First-principles data

alpha-Al2O3 in R-3c, C on Al's site next to Ca on Al's site, charge +1, spin 1/2, about C1 symmetry, nucleus: Al with 6 O at 1.84 to 1.97 Å, 3.85 Å from the atom with the most spin by HSE06 hybrid DFT (remark: a lower, rearranged state exists; the isotropic part lacks core polarization) => ²⁷Al Fermi contact coupling A_iso 11.1 MHz, axial part b of the aluminum-27 hyperfine interaction (A∥ = A_iso + 2b) 3.61 MHz
wurtzite AlN in P63mc, Sc on Al's site next to Zr on Al's site, charge -1, spin 1, about Cs symmetry, nucleus: Al with 4 N at 1.87 to 1.88 Å, 2.89 Å from the atom with the most spin, mean of 2 alike by r2SCAN on HSE06 geometries (remark: the isotropic part lacks core polarization) => ²⁷Al Fermi contact coupling A_iso 3.74 MHz, axial part b of the aluminum-27 hyperfine interaction (A∥ = A_iso + 2b) 0.74 MHz
anatase (titanium dioxide), Al_Ti-F_O pair, charge +1, spin 1/2, about C1 symmetry, nucleus: Al with 5 O at 1.84 to 1.94 Å and 1 F at 1.90 Å, part of the defect, 1.94 Å from the atom with the most spin by PBEsol on HSE06 geometries (remark: a lower, rearranged state exists; the isotropic part lacks core polarization) => ²⁷Al Fermi contact coupling A_iso -16.1 MHz, axial part b of the aluminum-27 hyperfine interaction (A∥ = A_iso + 2b) 0.83 MHz
3C-silicon carbide in F-43m, No. 216, Al_Si-V_C pair, 3C polytype, charge 0, spin 1/2, about Cs symmetry, nucleus: Al with 3 C at 1.96 to 1.97 Å, part of the defect, 3.1 Å from the atom with the most spin by r2SCAN on HSE06 geometries (remark: the isotropic part lacks core polarization) => ²⁷Al Fermi contact coupling A_iso -11.9 MHz, axial part b of the aluminum-27 hyperfine interaction (A∥ = A_iso + 2b) 1.34 MHz
rutile germanium dioxide, Al_Ge-Si_Ge pair, charge 0, spin 1/2, about Cs symmetry, nucleus: Al with 6 O at 1.84 to 2.01 Å, part of the defect, 2.01 Å from the atom with the most spin by DD-PBE0 on HSE06 geometries (remark: the isotropic part lacks core polarization) => ²⁷Al Fermi contact coupling A_iso -12.6 MHz, axial part b of the aluminum-27 hyperfine interaction (A∥ = A_iso + 2b) 0.91 MHz
tetragonal SrTiO3 in I4/mcm, Al on Ti's site next to F on O's site, charge +1, spin 1/2, on the O site with 4 Sr and 2 Ti at a mean 2.49 Å, about C1 symmetry, nucleus: Al with 5 O at 1.87 to 1.88 Å and 1 F at 2.00 Å, part of the defect, 1.87 Å from the atom with the most spin by PBEsol on HSE06 geometries (remark: some of the distortion may be the host's own; the isotropic part lacks core polarization) => ²⁷Al Fermi contact coupling A_iso -19.7 MHz, axial part b of the aluminum-27 hyperfine interaction (A∥ = A_iso + 2b) -0.64 MHz
HfSiO4 in I41/amd, Al on Si's site next to N on O's site, charge +1, spin 1/2, about C1 symmetry, nucleus: Al with 3 O at 1.69 to 1.71 Å and 1 N at 1.94 Å, part of the defect, 1.94 Å from the atom with the most spin by HSE06 hybrid DFT (remark: this charge is never the stable one; the isotropic part lacks core polarization) => ²⁷Al Fermi contact coupling A_iso -19.9 MHz, axial part b of the aluminum-27 hyperfine interaction (A∥ = A_iso + 2b) 0.57 MHz